Calculated properties

the gas-phase reaction GaBr3 + H2S → GaBr2(SH) + HBr
functional: transition-state theory on PBE0-D3(BJ)
remark: not checked against measurements; the saddle lies below the separated products; the barrier from the reactants' complex may be much higher
log10(k$_{obs}$/s⁻¹) under pseudo-first-order conditions, 100 Pa co-reactant, 200 °C: 1.5
log10(k$_{obs}$/s⁻¹) under pseudo-first-order conditions, 100 Pa co-reactant, 300 °C: 1.7
log10(k$_{obs}$/s⁻¹) under pseudo-first-order conditions, 100 Pa co-reactant, 400 °C: 1.8

the third transition state in the aqueous cleavage of the Ge-O bond of GeCl(OH)2-OGeH3 (a cluster model of GeO2) by H3PO4, 3 further explicit waters, etchant at 1 mol/L, associative path; at this point: Ge-O breaks
functional: B3LYP-D4/C-PCM
distance between the central Ge and the leaving O: 2.870 Å
magnitude of the imaginary wavenumber: 62 1/cm

diamond-cubic Ge (space group Fd-3m), interstitial F, at the measured lattice, charge +1, C2 symmetry, local vibrational mode: the only one, an asymmetric Ge-F-Ge stretch
functional: r2SCAN meta-GGA
fractional contribution of the defect's fluorine atom to the kinetic energy of the mode: 0.92
fraction of the mode's kinetic energy on a Ge atom 1.90 Å from the defect's F atom (larger fraction of 2 such atoms): 0.04
fraction of the mode's kinetic energy on a Ge atom 1.90 Å from the defect's F atom (smaller fraction of 2 such atoms): 0.04
vibration angle of the defect's F atom from a ⟨111⟩ direction: 1 deg

3C-SiC (space group F-43m), Ge on C's site, neutral
functional: PBEsol (partly with r2SCAN force constants) + T-matrix and Boltzmann transport
remark: the same calculation in r2SCAN missed its lab check; may not be converged in the phonon mesh
lattice contribution to the thermal conductivity at room temperature with 1 × 10¹⁷ defects per cm³: 479 W m⁻¹ K⁻¹
κ$_{L}$ at room temperature with 1 × 10¹⁸ defects/cm³: 455 W m⁻¹ K⁻¹
k$_{L}$ (300 K, defect conc. 1e19 cm⁻³): 362 W m⁻¹ K⁻¹
lattice thermal conductivity at room temperature for a defect concentration of 1 × 10²⁰ cm⁻³: 200 W m⁻¹ K⁻¹

reaction Rh(MeCp)(chd)(g) + 5/4 HCHO(g) → Rh(s) + 2 C6H6(g) + 5/4 CO(g) + 11/4 H2(g), chd: 1,3-cyclohexadiene
functional: ωB97M-V with measured sublimation enthalpies
remark: this method missed its lab check
ΔH_298K for the reaction: -0.81 eV

loss of one H from BHOC(CF$_{3}$)(CHC(CF$_{3}$)(O))* to form BOC(CF$_{3}$)(CHC(CF$_{3}$)(O))* and H* on copper (111)
functional: rev-vdW-DF2
length of the breaking B-H bond in the transition state: 1.79 Å
magnitude of the TS imaginary frequency with the slab atoms held fixed: 651 1/cm
q$_{Bader}$(ads) at the TS: -0.45 e
ZPE(TS) − ZPE(reactant state): -0.07 eV

hydrogenated amorphous silicon carbonitride (SiCN:H) with 21% H (modelled as Si46N32C26H28), reaction Si-N + H2O → Si-OH + H-N of one molecule with one Si-N bond, at one 1.79 Å bond picked as typical, with the attacked Si bonded to 4 N, and the leaving N to 3 Si at angles of 115° and 124° to the bond, with the molecule beside it, before it reacts
functional: r2SCAN+rVV10
remark: the glass is a bond-switching model; other bonds change too
distance between the attacked Si and the leaving N: 1.85 Å
Si–O_mol distance at the attacked Si: 3.01 Å
distance of the transferred hydrogen atom from the molecule's oxygen atom: 1.02 Å
interatomic distance between the departing N and the migrating H: 2.80 Å

β-Si$_{3}$N$_{4}$ (space group P6$_{3}$/m, no. 176), substitutional Hf on the Si site, total magnetic moment 1 μB for q = -1 and 0 μB for q = -2
functional: DD-r2SCAN + one-dimensional multiphonon theory with HSE06 coupling
remark: such values missed their lab check badly, and real capture can be far faster
direct non-radiative multiphonon capture cross-section for electrons at room temperature, defect initially in charge state -1: 1.1e-16 cm²

Al/Al(110), single adatom
functional: transition-state theory on PBEsol with r2SCAN+rVV10's prefactor
remark: the same calculation in r2SCAN+rVV10 missed its lab check on barriers
surface-diffusion hop rate per path, lowest-barrier direction, 25 °C: 1800 s⁻¹
surface-diffusion hop rate per path, lowest-barrier direction, 100 °C: 140000 s⁻¹
surface-diffusion hop rate per path, lowest-barrier direction, 250 °C: 2e+07 s⁻¹
surface-diffusion hop rate per path, lowest-barrier direction, 400 °C: 3.1e+08 s⁻¹

the gas-phase reaction GaMe2(OtBu) → GaMe(OtBu) + Me
functional: a collision-limit estimate on ωB97M(2)//PBE0-D3(BJ)
remark: not checked against measurements
upper bound on log10(k∞/s⁻¹) at 200 °C: -16.2
upper bound on log10(k∞/s⁻¹) at 300 °C: -10.2
upper bound on log10(k∞/s⁻¹) at 400 °C: -5.9

hydroxylated α-cristobalite SiO$_{2}$(101) with 4.9 single silanols per nm², reaction O-Hf(OMe)3* + H2S → O-Hf(OMe)2(SH)* + MeOH (co-reactant's ligand exchange; following O-H* + Hf(OMe)4 → O-Hf(OMe)3* + MeOH; the grafted Hf is bonded to one O and one OH of the surface), cell cross-section 1.63 nm² parallel to the surface
functional: r2SCAN+rVV10
d(H–O) at the TS (bond formed): 1.36 Å
d(Hf–S) at the TS (bond formed): 2.81 Å
d(S–H) at the TS (bond cleaved): 1.54 Å
d(Hf–O) at the TS (bond cleaved): 2.18 Å
lower limit of the transition-state imaginary frequency: 519 1/cm

sublimation In2(C2H6NO)2(Me)4(s) → In2(C2H6NO)2(Me)4(g) (C2H6NO has SMILES CN(C)[O-]), hypothetical molecular crystal, P21/c, primitive cell containing 2 f.u., structure prototype: the Ga analog
functional: r2SCAN-D4//rev-vdW-DF2
remark: the same calculation in rev-vdW-DF2 missed its lab check on differences between like compounds; the real compound may be bridged, and far less volatile
magnitude of the static lattice energy (vibrations neglected): 101.6 kJ/mol
sublimation enthalpy ΔH$_{sub}$ at 298 K: 96.8 kJ/mol
D4 dispersion correction to the static sublimation energy: 59.9 kJ/mol